First-principles data

## alpha-quartz SiO<sub>2</sub> [P3<sub>2</sub>21, #154], Ga-H pair (Ga<sub>Si</sub>–H<sub>i</sub>), total spin moment of 0 μB in the 0 charge state and 1 μB in the -1 charge state
DD-r²SCAN results
remark: it has rearranged away from the named sites; one charge is never the lowest (negative U)
mass-weighted atomic displacement between the relaxed 0 and -1 charge states: 8.82 amu^½ Å
peak atomic displacement for the 0/-1 charge-state pair: 0.87 Å

## amorphous InGaZnO4, Zn atom (bonded to 4 O; 3.36 Å from the defect) at an O vacancy holding two H (charge 0; as two H on metals; the missing O was bonded to 1 In and 2 Ga; nearest metals Ga at 2.0 Å, Ga at 2.0 Å, In at 2.4 Å, Zn at 2.9 Å and Zn at 3.0 Å)
LAK on r²SCAN geometries results
remark: such values missed their lab check; a learned potential made the glass
⁶⁷Zn C_Q: 22.0 MHz

## O(2×2)/Ru(0001) surface with hcp-site O at 1/4 ML coverage, surface O atom (bonded to 3 Ru, and to Hf of the adsorbate; 0.1 Å above the adsorbate-free surface's top heavy atom) beside intact adsorbed HfCp2Cl2, surface coverage 0.99 nm⁻²
PBEsol ΔSCF on r²SCAN+rVV10 geometries results
remark: its lab check passed, but had no case like this
BE(O 1s) relative to the Fermi edge with single-line experimental calibration: 530.83 eV

## amorphous Ga<sub>2</sub>O<sub>3</sub> (a-Ga<sub>2</sub>O<sub>3</sub>), O atom (bonded to 2 Ga at 1.77 to 1.80 Å), quenched structure 4, no defects
LAK on r²SCAN geometries results
remark: such values missed their lab check; a learned potential made the glass
¹⁷O QCC (C_Q): -4.07 MHz

## monoclinic HfO<sub>2</sub> [P2<sub>1</sub>/c, #14], S dopant on an O site, at the 4e position, surrounded by 3 hafnium and 1 oxygen atoms averaging 2.19 Å away
r²SCAN results
shortest S–Hf bond length, q = -2: 2.35 Å
distance of the S atom from the lattice site, charge -2: 1.11 Å

## Fe + La system (two neutral atoms in free space), lowest electronic state identified
scalar-relativistic r²SCAN results
HOMO energy at 0.3 Å: -2.46 eV
HOMO energy at 0.35 Å: -6.31 eV
HOMO energy at 0.4 Å: -5.06 eV
HOMO energy at 0.45 Å: -2.88 eV
HOMO energy at 0.5 Å: -3.30 eV
HOMO energy at 0.6 Å: -3.34 eV

## Mo(C<sub>6</sub>H<sub>6</sub>) adsorbed on the Mo(321) surface
optB88-vdW//rev-vdW-DF2 results
remark: the same calculation in rev-vdW-DF2 missed its lab check
formation energy (reference species: Mo(s), CH<sub>4</sub>(g), H<sub>2</sub>(g)): 4.41 eV

## 4H-SiC(0001), with one H on each top Si atom, reaction Si-H* + Si2Cl6 → Si-Si(SiCl3)Cl2* + HCl (ligand exchange on a hydrogen-ended surface; SiCl3 = trichlorosilyl), simulation cell of area 0.98 nm²
transition-state theory on rev-vdW-DF2//r²SCAN+rVV10 results
remark: not checked against measurements; on the hexagonally stacked one of this polytype's two terraces
log10 reaction rate (s⁻¹ per free site, from the gas, 1 Torr, 100 °C): -37.3
log10 reaction rate (s⁻¹ per free site, from the gas, 1 Torr, 200 °C): -29.2
log10 reaction rate (s⁻¹ per free site, from the gas, 1 Torr, 300 °C): -23.9
log10 reaction rate (s⁻¹ per free site, from the gas, 1 Torr, 400 °C): -20.2
common logarithm of the rate coefficient in s⁻¹ for reaction from the adsorbed state at T = 100 °C: -29.5
common logarithm of the rate coefficient in s⁻¹ for reaction from the adsorbed state at T = 200 °C: -20.6

## amorphous Al<sub>2</sub>O<sub>3</sub> film surface with an areal OH density of 7.2/nm², reaction O-[C3H9Si]* + MoF6 → O-MoF5* + [C3H9Si]F at a full inhibitor layer of (dimethylamino)trimethylsilane (bound by SiMe3(NMe2) + H* → SiC3H9* + C2H7N; 2.7 per nm²), less one molecule per cell,, 10 Pa gas pressure, 1.11 nm² cell
transition-state theory on optB88-vdW//r²SCAN+rVV10 results
remark: not checked against measurements; an unconfirmed saddle; one patch of a glass that a learned potential made; the slab has a lower form; with estimated vibrations
log10 of the first-order rate constant for reaction of the adsorbed species, in s⁻¹, at 400 °C: 4.8

## clean RuAl(110) surface, Ru atom (bonded to 6 C, and to 2 Al and 2 Ru of the surface) of intact adsorbed (2,4-dimethylpentadienyl)(ethylcyclopentadienyl)ruthenium, surface coverage 1.00 nm⁻²
r²SCAN ΔSCF on r²SCAN+rVV10 geometries results
remark: its lab check passed, but had no case like this; partly dissociated, with a bond stretched by over 18%; its calibration, in a metal, may not carry over; less sure for a transition metal in a compound
BE(Ru 3d5/2) relative to the Fermi edge with single-line experimental calibration: 279.54 eV

## Al(Me-amd)(CH3) adsorbed on Cu(111), Me-amd: N,N'-dimethylacetamidinate
rev-vdW-DF2 results
q<sub>Bader</sub>(ads): 0.51 e
work function change upon adsorption at one adsorbate per 0.9 nm²: -1.07 eV
highest harmonic wavenumber of the adsorbate: 3054 cm-1

## the gas-phase ion-pair formation e⁻ + IrCl4 → IrCl3⁺ + Cl⁻ + e⁻
CCSD(T)//ωB97X-D3(BJ) results
remark: not checked against measurements; a ground state's spin is unsure
thermochemical threshold E<sub>th</sub>(0 K): 8.07 eV

## C [Fd-3m], Hg on C's site, in its lowest form at each charge
HSE06 results
Ω<sub>rel</sub> for q = +1 with E<sub>F</sub> at the valence-band maximum: 16.1 Å³
relaxation volume ΔV<sub>rel</sub> of the +1 charge state, Fermi energy at the conduction band edge: 17.0 Å³
rate of change of the formation energy with equibiaxial tensile strain in (001), charge +1, Fermi level at the top of the valence band: -834 meV/%
first derivative of the defect formation energy with respect to tensile strain, [110] uniaxial stress, q = +1, Fermi level pinned at the top of the valence band: -413 meV/%

## the aqueous cleavage of the Al-O bond of Al(OH)2(H2O)-OSi(OH)3 (a cluster model of a silicate of Al) by HCl, 3 further explicit waters, etchant at 1 mol/L, its parts already together, a path on which the metal first binds the new group
DLPNO-CCSD(T)/CBS//B3LYP-D4 plus ωB97M-V/SMD solvation results
remark: this method missed its lab check; includes the metal's uptake of water; the metal may hold too few waters; forms with a further bridge, which can be much lower, were left out
G(reactant complex) − G(separated reactants) at 25 °C: -27.3 kJ/mol
relative Gibbs energy of TS1 (Al-Cl formation, 25 °C, separated reactants taken as zero): -19.1 kJ/mol
ΔG(INT1) at 25 °C relative to separated reactants (scissile bond intact, incoming non-water ligand coordinated to the metal): -33.3 kJ/mol
free energy of the hydrogen-transfer transition state TS2 with respect to the isolated reactants at 25 °C: 10.7 kJ/mol
Gibbs free energy of the second intermediate (bond intact, new non-water ligand on the metal) relative to the separated reactants at 25 °C: 2.9 kJ/mol
Gibbs free energy of TS3 (Al-O bond cleavage) relative to the separated reactants at 25 °C: 15.4 kJ/mol

## HfCl4 adsorbed on TiN(111), with a full layer of NH in the places of the next N, coverage 1.08 per nm², intact
vdW-DF2 results
remark: not checked against measurements; an idealized termination
energy of adsorption, negative when adsorption is favorable: -0.56 eV

## Al(C<sub>2</sub>H<sub>5</sub>)<sub>3</sub> on Al/Ni-terminated NiAl(110) in the presence of preadsorbed CO (4.3 × 10¹⁴ cm⁻²), A = 0.94 nm²
RPBE//rev-vdW-DF2 results
remark: the same calculation in rev-vdW-DF2 missed its lab check on clean surfaces; it may split as it lands
E<sub>ad</sub> (negative = bound): 0.80 eV
shift in adsorption energy vs. the clean surface (positive if weaker): 0.64 eV